DFT results

| compound | symmetry | theory | electron effective mass [m_e] |
|---|---|---|---|
| GaPO2Se2 | No. 1 | GGA-PBEsol | 0.41 |
| Li4ZrS4 | No. 121 | HSE | 0.71 |
| Na2CdCl2Br2 | No. 139 | r²SCAN | 0.45 |
| ordered Mg0.8Zn0.2Se | No. 119 | r²SCAN | 0.20 |